c-Si, complex of a vacancy and hydrogen in an interstitial position (V_Si–H_i), net magnetization 0 μB (q = +1), 1 μB (q = 0)
functional: r2SCAN
mass-weighted displacement ΔQ between the charge states (+1/0): 3.41 amu^½ Å
largest displacement of an atom between the charge states (+1/0): 0.32 Å

monoclinic HfO2 (P21/c), Lu on Hf's site, net spin 1 μB at charge 0 and 0 μB at charge -1
functional: HISS
remark: the same atoms are lower as another defect
mass-weighted displacement ΔQ between the charge states (0/-1): 3.41 amu^½ Å
largest displacement of an atom between the charge states (0/-1): 0.17 Å

wurtzite GaN, complex of a germanium-on-gallium substitution and hydrogen in an interstitial position (Ge_Ga–H_i), total magnetization (μB): 1 for q = +1, 0 for q = 0, metastable minimum for q = +1
functional: r2SCAN
remark: one charge is never the lowest (negative U); the pair isn't bound at some charges
mass-weighted displacement ΔQ between the charge states (+1/0): 2.25 amu^½ Å
largest displacement of an atom between the charge states (+1/0): 0.26 Å

4H-SiC (#186), complex of an oxygen-on-carbon substitution and a silicon vacancy (O_C–V_Si), on a hexagonal C lattice site and a quasi-cubic Si lattice site, total spin moment 2 μB in the 0 charge state and 1 μB in the -1 charge state
functional: r2SCAN
mass-weighted displacement ΔQ between the charge states (0/-1): 0.67 amu^½ Å
largest displacement of an atom between the charge states (0/-1): 0.05 Å